Computed values

Calculations on Sr2CaCoS6 (P21/c, #14) (spins ferromagnetic) with r²SCAN yield a maximum site-projected spin moment of 1.095 μB.
Calculations on FePd2Cu (I4/mmm, #139) (spins parallel) with rMGGAC yield a maximum site-projected spin moment of 3.472 μB.
Calculations on trirutile Ta2VO6 (+2% biaxial strain in the (001) plane) with EV93 (remark: not the ground state) yield a maximum site-projected spin moment of 2.439 μB and a median of the optical transition energies of 2.348 eV.
With r²SCAN, we obtain for Cs2KVF6 (Fm-3m) (remark: doubtful: two programs disagree under PBEsol) a maximum site-projected spin moment of 1.877 μB.